{"formula": "Na2AlGaS4", "sg": "I-4", "xc": "r²SCAN", "wavenumber of the lowest-lying optical phonon at the Brillouin zone centre (negative if imaginary) [cm^-1]": 95.48, "mean high-frequency relative permittivity": 4.019, "zero-frequency electronic refractive index (directional average)": 2.005, "linear birefringence (e-ray index minus o-ray index)": 0.002}
{"formula": "Sn4Se2STe", "sg": "Cmmm", "case": "on the lattice of Pb4Se2STe", "xc": "SevenNet-l3i5 (machine-learned potential)", "wavenumber of the lowest-lying optical phonon at the Brillouin zone centre (negative if imaginary) [cm^-1]": -86.90}
{"formula": "TiCoRuCu", "sg": "F-43m", "xc": "MACE-MPA-0 (machine-learned potential)", "wavenumber of the lowest-lying optical phonon at the Brillouin zone centre (negative if imaginary) [cm^-1]": 172.1}
{"formula": "HfTiNbN3", "sg": "I4mm", "case": "at p = 1.5 GPa", "xc": "GGA-PBEsol", "wavenumber of the lowest-lying optical phonon at the Brillouin zone centre (negative if imaginary) [cm^-1]": 132.8}